{"formula": "surface-fluorinated wurtzite ZnO(10-10), θ(F) = 11.9 nm⁻²", "case": "ligand transfer F* + SiBr(CH3)3 → Br* + SiF(CH3)3, which hands Br to a top Zn atom (originally bonded to 4 F and 1 O), simulation cell with a 1.34 nm² cross-section parallel to the surface", "xc": "r²SCAN+rVV10", "remark": "the surface is metastable, as it has a lower form", "interatomic Br-Zn distance in the activated complex (bond made by the reaction) [angstrom]": 2.51, "interatomic Si-F distance in the activated complex (bond made by the reaction) [angstrom]": 2.00, "interatomic Si-Br distance in the activated complex (bond cleaved by the reaction) [angstrom]": 2.67, "interatomic F-Zn distance in the activated complex (bond cleaved by the reaction) [angstrom]": 2.13, "ν_imag of the transition state (lower bound) [cm⁻¹]": 113}